With ωB97M-V//PBE0-D3(BJ), we obtain for the gas-phase reaction Sr(hfac)2 + H2O → Sr(OH)(hfac) + Hhfac (hfac: hexafluoroacetylacetonato) (remark: not checked against measurements) a reaction enthalpy change, ΔH_rxn (298 K) of 150.5 kJ/mol, a reaction free energy at 298 K and 1 bar of 134 kJ/mol, a reaction free energy at 500 K and 1 bar of 120 kJ/mol and a reaction free energy at 700 K and 1 bar of 106 kJ/mol. With r2SCAN-D4//ωB97X-D3(BJ), we obtain for the homogeneous gas-phase protolytic reaction between SiHCl3 and N2H4 producing SiCl3NHNH2 and H2 an enthalpy change from reactants to products at 298 K of -69.8 kJ/mol. With PW6B95-D3(BJ)//ωB97X-D3(BJ), we obtain for the gas-phase reaction MoO2Br2 + Si(OSiH3)3 → MoO2Br + SiBr(OSiH3)3 (second reactant: a molecular model of an E′ centre, which is a threefold Si with an unpaired electron; surface modeled: silica) (remark: not checked against measurements; the pair has a much lower bound form, so the molecule may stay on the site instead) an enthalpy change from reactants to products at 298 K of -73.6 kJ/mol. Calculations on the gas-phase abstraction reaction of MoCl4 with CH3 to give MoCl3 and CH3Cl with r2SCAN-D4//ωB97X-D3(BJ) (remark: the same calculation in ωB97M-V missed its lab check on transition metals' reaction enthalpies) yield an enthalpy change from reactants to products at 298 K of 15.9 kJ/mol. With r2SCAN-D4//PBE0-D3(BJ), we obtain for the gas-phase reaction ZrCl3(NMe2) → ZrHCl3 + MeN=CH2 (remark: not checked against measurements) a reaction enthalpy change, ΔH_rxn (298 K) of 241.5 kJ/mol. With r2SCAN-D4//ωB97X-D3(BJ), we obtain for Ga(CH3)3 + BCl3 → Ga(CH3)2Cl + BCl2CH3 (gas-phase ligand exchange) (remark: not checked against measurements) an enthalpy change from reactants to products at 298 K of -92.6 kJ/mol. With PBE0-D3(BJ), we obtain for the gas-phase reaction Y(iBu)3 → YH(iBu)2 + Me2C=CH2 (remark: not checked against measurements) a reaction enthalpy change, ΔH_rxn (298 K) of 106.1 kJ/mol and an entropy of reaction at 298 K and 1 bar of 176 J/(mol K). Calculations on the gas-phase addition of N2H4 to WOCl4 to form W(NH2NH)(OH)Cl4 with PW6B95-D3(BJ)//ωB97X-D3(BJ) (remark: not checked against measurements) yield an enthalpy change from reactants to products at 298 K of -37.2 kJ/mol. Calculations on the gas-phase reaction Cu(thd)2 + H2 → CuH(thd) + Hthd (thd: 2,2,6,6-tetramethyl-3,5-heptanedionato) with PBE0-D3(BJ) (remark: not checked against measurements) yield a reaction enthalpy change, ΔH_rxn (298 K) of 133.6 kJ/mol and an entropy of reaction at 298 K and 1 bar of 91 J/(mol K). With r2SCAN-D4//ωB97X-D3(BJ), we obtain for WCl6 + SiH2I2 → WCl5I + SiH2ClI (gas-phase ligand exchange) (remark: not checked against measurements) an enthalpy change from reactants to products at 298 K of -1.7 kJ/mol. With r2SCAN-D4//PBE0-D3(BJ), we obtain for the gas-phase reaction ReO3Me + H2O → ReO3(OH) + CH4 (remark: not checked against measurements) a reaction enthalpy change, ΔH_rxn (298 K) of -63.8 kJ/mol. With rev-vdW-DF2//PBE0-D3(BJ), we obtain for the gas-phase reaction Al(Me-amd)(CH3)2 → Al(CH3NC(CH3)NCH2)(CH3)2 + H (Me-amd: N,N'-dimethylacetamidinate) (remark: not checked against measurements) a molar enthalpy of reaction at 298 K of 349.2 kJ/mol. Calculations on the gas-phase reaction Si(iBu)Cl3 → SiHCl3 + Me2C=CH2 with r2SCAN-D4//PBE0-D3(BJ) (remark: not checked against measurements) yield a reaction enthalpy change, ΔH_rxn (298 K) of 126.0 kJ/mol. Calculations on the gas-phase protolysis SnCl2 + HCOOH → Sn(HCOO)Cl + HCl with ωB97M-V//ωB97X-D3(BJ) yield an enthalpy change from reactants to products at 298 K of -2.4 kJ/mol, a ΔG of reaction at 100 °C and 1 bar of 6.9 kJ/mol, a ΔG of reaction at 200 °C and 1 bar of 9.2 kJ/mol, a ΔG of reaction at 300 °C and 1 bar of 11.4 kJ/mol and a ΔG of reaction at 400 °C and 1 bar of 13.4 kJ/mol. Calculations on the gas-phase reaction MoOBr → MoBr + O with optB88-vdW//PBE0-D3(BJ) (remark: not checked against measurements) yield a molar enthalpy of reaction at 298 K of 665.0 kJ/mol. With CCSD(T)//PBE0-D3(BJ), we obtain for the gas-phase reaction AlCl2(NEt2) → AlCl2(NHEt) + C2H4 (remark: not checked against measurements) a reaction enthalpy change, ΔH_rxn (298 K) of 69.3 kJ/mol. With ωB97M-V//ωB97X-D3(BJ), we obtain for the protolytic ligand substitution of TiF4(g) with CH3CH(CH3)OH(g) that produces Ti(CH3CH(CH3)O)F3(g) and releases HF(g) (remark: this method missed its lab check on transition metals' reaction enthalpies) an enthalpy change from reactants to products at 298 K of 17.1 kJ/mol, a ΔG of reaction at 100 °C and 1 bar of 22.5 kJ/mol, a ΔG of reaction at 200 °C and 1 bar of 24.9 kJ/mol, a ΔG of reaction at 300 °C and 1 bar of 27.3 kJ/mol and a ΔG of reaction at 400 °C and 1 bar of 29.8 kJ/mol. With rev-vdW-DF2//PBE0-D3(BJ), we obtain for the gas-phase reaction Mo((CH3)3CN)2(N(CH3)2)2 → Mo((CH3)3CN)2(N(CH3)2) + N(CH3)2 (remark: not checked against measurements) a molar enthalpy of reaction at 298 K of 317.8 kJ/mol. With CCSD(T)//ωB97X-D3(BJ), we obtain for the oxidative addition reaction [Ir(acac)] + H2O → [IrH(acac)(OH)] in the gas phase (acac: acetylacetonate) (remark: the same calculation in ωB97M-V missed its lab check on transition metals' reaction enthalpies) an enthalpy change from reactants to products at 298 K of -176.2 kJ/mol. Calculations on the gas-phase reaction Al(acac)3 + NH3 → Al(NH2)(acac)2 + Hacac (acac: acetylacetonato) with r2SCAN-D4//PBE0-D3(BJ) (remark: not checked against measurements) yield a reaction enthalpy change, ΔH_rxn (298 K) of 134.3 kJ/mol. Calculations on the gas-phase reaction Ir(acac)(CO)2 → Ir(acac)(CO) + CO (acac: acetylacetonate) with r2SCAN+rVV10//PBE0-D3(BJ) (remark: not checked against measurements) yield a molar enthalpy of reaction at 298 K of 311.2 kJ/mol. With ωB97M-V//ωB97X-D3(BJ), we obtain for the homogeneous gas-phase protolytic reaction between SiCl(CH3)3 and HCOOH producing SiCl(CH3)2(OCHO) and CH4 an enthalpy change from reactants to products at 298 K of -98.3 kJ/mol, a ΔG of reaction at 100 °C and 1 bar of -89.9 kJ/mol, a ΔG of reaction at 200 °C and 1 bar of -87.2 kJ/mol, a ΔG of reaction at 300 °C and 1 bar of -84.4 kJ/mol and a ΔG of reaction at 400 °C and 1 bar of -81.6 kJ/mol. With PW6B95-D3(BJ)//ωB97X-D3(BJ), we obtain for SiH3I + SiH4 → Si2H6 + HI (silylation, gas phase) (remark: not checked against measurements) an enthalpy change from reactants to products at 298 K of 75.7 kJ/mol. Calculations on the gas-phase reaction AlBr2I → AlBrI + Br with RPBE//PBE0-D3(BJ) (remark: not checked against measurements) yield a molar enthalpy of reaction at 298 K of 359.0 kJ/mol. With PBE0-D3(BJ)//ωB97X-D3(BJ), we obtain for the gas-phase reaction MoOF4 + Si(OH)(CH3)(OSiH3)2 → MoO(OSi(CH3)(OSiH3)2)F3 + HF (second reactant: a molecular model of a silanol beside a methyl; surface modeled: a low-k organosilicate) (remark: not checked against measurements; the new group bends back onto the metal, which a surface may not allow) an enthalpy change from reactants to products at 298 K of -20.0 kJ/mol. Calculations on the gas-phase protolysis Rh(C2H4)2(acac) + HCl → Rh(C2H4)2Cl + Hacac (Hacac: acetylacetone (enol), acac: acetylacetonate) with PBE0-D3(BJ)//ωB97X-D3(BJ) (remark: the same calculation in ωB97M-V missed its lab check on transition metals' reaction enthalpies) yield an enthalpy change from reactants to products at 298 K of 44.0 kJ/mol. Calculations on the gas-phase reaction Si(CH3)3(N(C(CH3)(NCH3))(CH3)) → Si(CH3)3(N(C(CH3)(N))(CH3)) + CH3 with optB88-vdW//PBE0-D3(BJ) yield a molar enthalpy of reaction at 298 K of 312.1 kJ/mol. Calculations on the gas-phase reaction Ge(OiPr)4 → GeH(OiPr)3 + Me2CO with PBE0-D3(BJ) (remark: not checked against measurements) yield a reaction enthalpy change, ΔH_rxn (298 K) of 99.3 kJ/mol and an entropy of reaction at 298 K and 1 bar of 198 J/(mol K). With rev-vdW-DF2//PBE0-D3(BJ), we obtain for the gas-phase reaction cyclo[C(CH(CH3)2)CH2CH2C(CH3)CHCH] → cyclo[C(CH3)CH2CH2C(CHCH3)CHCH] + CH3 a molar enthalpy of reaction at 298 K of 263.8 kJ/mol. Calculations on the gas-phase reaction Ru(EtCp)Me(CO)2 + SiH4 → Ru(EtCp)H(CO)2 + SiH3Me with ωB97M-V//PBE0-D3(BJ) (remark: not checked against measurements) yield a reaction enthalpy change, ΔH_rxn (298 K) of -70.4 kJ/mol, a reaction free energy at 298 K and 1 bar of -77 kJ/mol, a reaction free energy at 500 K and 1 bar of -81 kJ/mol and a reaction free energy at 700 K and 1 bar of -84 kJ/mol. With ωB97M(2)//PBE0-D3(BJ), we obtain for the gas-phase reaction Bi(OiPr)3 → Bi(OH)(OiPr)2 + propene (remark: not checked against measurements) a reaction enthalpy change, ΔH_rxn (298 K) of 65.1 kJ/mol. With r2SCAN-D4//PBE0-D3(BJ), we obtain for the gas-phase reaction WOCl2 → WOCl + Cl (remark: a ground state's spin is unsure) a molar enthalpy of reaction at 298 K of 456.9 kJ/mol.